DFT results

With DFT (r2SCAN), we obtain for rock-salt ZrN (Fm-3m) (spin-orbit: if heavy) a r2SCAN logarithmically averaged phonon energy ħω_log, with the spin-orbit coupling correction if any of 29.4 meV, a defect-free London length λ_L calculated with r2SCAN, including the spin-orbit correction if any of 30 nm, a clean-limit coherence length (r2SCAN, with any SOC correction) of 56 nm, a spread of the SC gap Δ(k) over the FS (r2SCAN, incl. any SOC correction) of 46 % and a λ × mean-squared phonon energy from r2SCAN (SOC correction included, if any) of 1221 meV².
Calculations on Zr3Nb4Zn2 (I4/mmm) (spin-orbit: if heavy) with DFT (r2SCAN) yield a r2SCAN logarithmically averaged phonon energy ħω_log, with the spin-orbit coupling correction if any of 13.5 meV, a defect-free London length λ_L calculated with r2SCAN, including the spin-orbit correction if any of 60 nm, a clean-limit coherence length (r2SCAN, with any SOC correction) of 35 nm, a spread of the SC gap Δ(k) over the FS (r2SCAN, incl. any SOC correction) of 60 %, a λ × mean-squared phonon energy from r2SCAN (SOC correction included, if any) of 238 meV² and a clean-limit depairing current density of 81 MA/cm².
With DFT (r2SCAN), we obtain for Nb3Mo2B12 (R-3m) (spin-orbit: if heavy) a r2SCAN logarithmically averaged phonon energy ħω_log, with the spin-orbit coupling correction if any of 29.0 meV, a defect-free London length λ_L calculated with r2SCAN, including the spin-orbit correction if any of 57 nm, a clean-limit coherence length (r2SCAN, with any SOC correction) of 146 nm, a spread of the SC gap Δ(k) over the FS (r2SCAN, incl. any SOC correction) of 46 % and a λ × mean-squared phonon energy from r2SCAN (SOC correction included, if any) of 1062 meV².
With DFT (r2SCAN), we obtain for Sc3Rh4Al (P4/mmm) (spin-orbit: if heavy) a r2SCAN logarithmically averaged phonon energy ħω_log, with the spin-orbit coupling correction if any of 19.2 meV and a λ × mean-squared phonon energy of 52 meV².
Calculations on Sr2Rh5B4 (Fmmm) (spin-orbit: if heavy) with DFT (r2SCAN) yield a r2SCAN logarithmically averaged phonon energy ħω_log, with the spin-orbit coupling correction if any of 28.7 meV, a defect-free London length λ_L calculated with r2SCAN, including the spin-orbit correction if any of 76 nm, a clean-limit coherence length (r2SCAN, with any SOC correction) of 50 nm, a spread of the SC gap Δ(k) over the FS (r2SCAN, incl. any SOC correction) of 101 % and a λ × mean-squared phonon energy from r2SCAN (SOC correction included, if any) of 971 meV².
Calculations on Mo2TcSi (P4_2/mmc) (spin-orbit: if heavy) with DFT (r2SCAN) yield a r2SCAN logarithmically averaged phonon energy ħω_log, with the spin-orbit coupling correction if any of 22.0 meV, a defect-free London length λ_L calculated with r2SCAN, including the spin-orbit correction if any of 41 nm, a clean-limit coherence length (r2SCAN, with any SOC correction) of 150 nm, a spread of the SC gap Δ(k) over the FS (r2SCAN, incl. any SOC correction) of 54 % and a λ × mean-squared phonon energy from r2SCAN (SOC correction included, if any) of 344 meV².
With DFT (r2SCAN), we obtain for BaCaAl8 (P4/mmm) (spin-orbit: if heavy) a r2SCAN logarithmically averaged phonon energy ħω_log, with the spin-orbit coupling correction if any of 15.3 meV, a defect-free London length λ_L calculated with r2SCAN, including the spin-orbit correction if any of 59 nm, a clean-limit coherence length (r2SCAN, with any SOC correction) of 5292 nm and a λ × mean-squared phonon energy from r2SCAN (SOC correction included, if any) of 175 meV².
With DFT (r2SCAN), we obtain for V2TcC (R-3m) (spin-orbit: if heavy) a r2SCAN logarithmically averaged phonon energy ħω_log, with the spin-orbit coupling correction if any of 19.7 meV, a defect-free London length λ_L calculated with r2SCAN, including the spin-orbit correction if any of 50 nm, a clean-limit coherence length (r2SCAN, with any SOC correction) of 71 nm, a spread of the SC gap Δ(k) over the FS (r2SCAN, incl. any SOC correction) of 56 % and a λ × mean-squared phonon energy from r2SCAN (SOC correction included, if any) of 558 meV².
Calculations on ScZr2N2S2 (R-3m) (spin-orbit: if heavy) with DFT (r2SCAN) yield a r2SCAN logarithmically averaged phonon energy ħω_log, with the spin-orbit coupling correction if any of 27.9 meV and a λ × mean-squared phonon energy from r2SCAN (SOC correction included, if any) of 441 meV².
With DFT (r2SCAN), we obtain for Nb12RhGe3 (Fm-3) (spin-orbit: if heavy) a r2SCAN logarithmically averaged phonon energy ħω_log, with the spin-orbit coupling correction if any of 17.4 meV, a defect-free London length λ_L calculated with r2SCAN, including the spin-orbit correction if any of 124 nm, a clean-limit coherence length (r2SCAN, with any SOC correction) of 10 nm, a spread of the SC gap Δ(k) over the FS (r2SCAN, incl. any SOC correction) of 31 % and a λ × mean-squared phonon energy from r2SCAN (SOC correction included, if any) of 355 meV².
Calculations on BaCaAg4 (P6/mmm) (spin-orbit: if heavy) with DFT (r2SCAN) yield a r2SCAN logarithmically averaged phonon energy ħω_log, with the spin-orbit coupling correction if any of 7.1 meV and a λ × mean-squared phonon energy from r2SCAN (SOC correction included, if any) of 21 meV².
Calculations on Y2CuSi3 (P-6m2) (spin-orbit: if heavy) with DFT (r2SCAN) yield a r2SCAN logarithmically averaged phonon energy ħω_log, with the spin-orbit coupling correction if any of 22.1 meV, a defect-free London length λ_L calculated with r2SCAN, including the spin-orbit correction if any of 50 nm, a clean-limit coherence length (r2SCAN, with any SOC correction) of 1017 nm and a λ × mean-squared phonon energy from r2SCAN (SOC correction included, if any) of 341 meV².